Simulation summary

Q: What does r²SCAN give for YbCd2 (space group P63/mmc)?
A: The lattice constant a is 5.961 Å, the lattice constant c is 9.426 Å, the density is 9.111 g/cm³, the mean distance to the nearest neighbour is 3.069 Å and the shortest distance between two atoms is 2.909 Å.
In experiments on it, a = 5.991, c = 9.596 Å (MgZn2 type (C14)).